Simulation summary

| Formula | Case | Theory | Remark | E$_{seg}$ vs. substitutional solute in bulk Ru (E$_{seg}$ < 0: segregation favored) [eV] |
|---|---|---|---|---|
| Zn at the (10-13)[1-210] symmetric tilt grain boundary in hcp Ru | substituting for Ru 2.3 Å from the boundary plane, one solute atom per 0.67 nm² | r²SCAN | this method missed its lab check | -0.28 |